Calculated properties

Y2NiGa3 (Pmm2)
functional: DFT-r2SCAN
B0: 87 GPa

Ca₂GeAs₂ (Cmc2₁)
functional: DFT-r2SCAN
remark: elastically unstable
elastic stiffness C44: 27.5 GPa
elastic stiffness C55: 27.8 GPa
elastic stiffness C66: -6.0 GPa

Sr₂YCu₂CoO₇ (Fmmm)
functional: DFT-HSE06
theoretical bandgap energy: 2.81 eV

HfSnSe4 (P2/m)
functional: r2SCAN+rVV10
elastic stiffness C11: 98.3 GPa
elastic stiffness C12: 27.2 GPa
elastic stiffness C13: 15.7 GPa
elastic stiffness C22: 116 GPa
elastic stiffness C23: 13.2 GPa
elastic stiffness C33: 29.7 GPa

YPt₂Sn (P2₁/m)
functional: DFT-r2SCAN
E_f: -1.05 eV per atom

C₇H₇AgO₃S (P2₁/c)
functional: r2SCAN+rVV10
b-axis hole mass mh,b: 4.5 m_0
mh* (∥ c): 5.5 m_0

Ba2VSe3F2 (Pnma)
functional: DFT-r2SCAN
average atomic basin volume of barium from Bader analysis: 25.0 Å3
average atomic basin volume of vanadium from Bader analysis: 11.8 Å3
average atomic basin volume of selenium from Bader analysis: 35.7 Å3
average atomic basin volume of fluorine from Bader analysis: 14.9 Å3

CoPt (R-3m)
functional: DFT-r2SCAN
shortest Co–Co bond length: 2.43 Å
NN Co–Pt separation: 2.63 Å